monoclinic Ba2SnF8 (space group C2/m, no. 12), (20-1) surface plane, terminated by F over F and Ba, from the bulk band edges | DFT (r2SCAN) | electron affinity (EA) 3.78 eV
triclinic Cu2InAlSeS3 (space group P1, no. 1), (10-1) surface plane, terminated by Cu over Se, from the bulk band edges | DFT (r2SCAN) | electron affinity (EA) 4.05 eV
GeSb4Te6S (space group P-3m1), (0001) surface, ending in Te over Sb and S, from the bulk band edges | r2SCAN+rVV10 | electron affinity (EA) 4.34 eV
tetragonal MgCdSn2P4 (space group I-4, no. 82), (110) surface plane, terminated by MgSnP2 over CdSnP2, from the bulk band edges | hybrid DFT (HSE06) | electron affinity (EA) 3.94 eV
SrCa(O2)2 (space group C2/m), (20-1) surface, ending in O over Sr, from the bulk band edges | hybrid DFT (HSE06) | electron affinity (EA) 0.51 eV
orthorhombic Rb2Se3 (space group Cmc21, no. 36), (010) surface plane, terminated by Rb over Rb and 2 Se, from the bulk band edges | hybrid DFT (HSE06) | electron affinity (EA) 2.12 eV
monoclinic YMoO4 (space group C2/c, no. 15), (11-1) surface plane, terminated by a half layer of O over Mo, from the bulk band edges | r2SCAN+U | electron affinity (EA) 5.63 eV
CrAsO4 (space group Pnma), (010) surface, ending in half a plane of Cr over O, from the bulk band edges | r2SCAN+U | electron affinity (EA) 3.80 eV
Cd2Si2As3P (space group C2), (110) surface, ending in half a plane of As over Cd, from the bulk band edges | hybrid DFT (HSE06) | electron affinity (EA) 3.13 eV
CsNiBr3 (space group P63/mmc), (10-11) surface, ending in 0.5 Br (out of 2 Br) over half a plane of Ni, 1.5 Br (out of 2 Br) and CsBr, from the bulk band edges | hybrid DFT (HSE06) | electron affinity (EA) 3.78 eV
monoclinic V2Te3 (space group C2/m, no. 12), (20-1) surface plane, terminated by Te over Te and Te, from the bulk band edges | r2SCAN+rVV10 | electron affinity (EA) 4.69 eV
monoclinic SrRuO3 (SRO) (space group P21/m, no. 11), (11-1) surface plane, terminated by O over O, from the bulk band edges | DFT (r2SCAN) | electron affinity (EA) 3.39 eV
hexagonal Ba5As3 (space group P63/mcm, no. 193), (10-11) surface plane, terminated by Ba over As, from the bulk band edges | hybrid DFT (HSE06) | electron affinity (EA) 2.44 eV
orthorhombic zinc monoantimonide, (100) surface plane, terminated by Sb over Zn, from the bulk band edges | hybrid DFT (HSE06) | electron affinity (EA) 4.12 eV
hexagonal Zr2N2S (space group P63/mmc, no. 194), (10-10) surface plane, terminated by a half layer of S over ZrN, from the bulk band edges | hybrid DFT (HSE06) | electron affinity (EA) 4.22 eV
orthorhombic Ag2ZnFeF7 (space group Imma, no. 74), (101) surface plane, terminated by 2 F over 2 F and AgZn2Fe, from the bulk band edges | r2SCAN+U | electron affinity (EA) 5.10 eV
tetragonal Mg2ZnN2 (space group I4/mmm, no. 139), (110) surface plane, terminated by Mg2ZnN2 over Mg2ZnN2, from the bulk band edges | DFT (r2SCAN) | electron affinity (EA) 3.61 eV
Te2SO7 (space group Pmn21), (110) surface, ending in O over 2 O, from the bulk band edges | hybrid DFT (HSE06) | electron affinity (EA) 4.12 eV
triclinic C10H12FeN6O2PdS4 (space group P-1, no. 2), (110) surface plane, terminated by H over C, H, HN, C, a half layer of H, C, H, C, HN and C, from the bulk band edges | hybrid DFT (HSE06) | electron affinity (EA) 3.34 eV
Ni5O6 (space group C2/m), (10-1) surface, ending in Ni5O6 over Ni5O6, from the bulk band edges | DFT (r2SCAN) | electron affinity (EA) 5.04 eV
tetragonal Sr2ZrTiO6 (space group I4/m, no. 87), (001) surface plane, terminated by ZrTiO4 over Sr2O2, from the bulk band edges | DFT (r2SCAN) | electron affinity (EA) 2.87 eV
wurtzite beryllium telluride, (11-20) surface plane, terminated by BeTe over BeTe, from the bulk band edges | hybrid DFT (HSE06) | electron affinity (EA) 2.59 eV
monoclinic In7GaO12 (space group C2/c, no. 15), (110) surface plane, terminated by InO3 over 2 In, from the bulk band edges | DFT (r2SCAN) | electron affinity (EA) 4.54 eV
tetragonal Ag3InAl2Se6 (space group I-4, no. 82), (105) surface plane, terminated by InSe over Se, from the bulk band edges | r2SCAN+rVV10 | electron affinity (EA) 4.67 eV